Computed values

β-Si3N4(10-10) after 4.5 exchange reactions per nm² on the bare surface, each replacing 2 N with 3 O, reaction 2 N(surface) + 3 H2O(g) → 3 O(surface) + 2 NH3(g), 1.32 nm² supercell
functional: rev-vdW-DF2//r²SCAN+rVV10
remark: not checked against measurements; a rebuilt layer, which a real surface needn't reach; the slab may be too thin
integral reaction energy at this coverage, averaged from zero coverage: -6.14 eV
average reaction energy from 3.0 per nm² to this coverage: -6.42 eV

F adsorbed on clean Ir(111), coverage 3.9 nm⁻², reaction 1/2 F2(g) → F(surface), 0.76 nm² supercell
functional: r²SCAN+rVV10
remark: this method missed its lab check
integral reaction energy at this coverage, averaged from zero coverage: -2.65 eV
average reaction energy from 1.3 per nm² to this coverage: -2.65 eV

F adsorbed on clean Al(110), coverage 4.4 nm⁻², reaction F(g) → F(surface), 0.90 nm² supercell
functional: r²SCAN+rVV10
remark: this method missed its lab check; a rebuilt layer, which a real surface needn't reach
integral reaction energy at this coverage, averaged from zero coverage: -5.59 eV

germanium (100) surface, initially bare with p(2×2) buckled dimers, with 18.8 × 10¹⁴ O atoms/cm² adsorbed, reaction H2O(g) → O(surface) + H2(g), 1.28 nm² supercell
functional: r²SCAN+rVV10
remark: this method missed its lab check on metals; a rebuilt layer, which a real surface needn't reach
integral reaction energy at this coverage, averaged from zero coverage: -0.26 eV